{"compound": "trigonal MoTiC", "space_group": "P3m1, no. 156", "method": "GGA-PBEsol", "average DOS within approximately ±0.2 eV of the Fermi level [states/eV per atom]": 0.633, "mean magnitude of the group velocity on the Fermi surface [10⁵ m/s]": 2.082}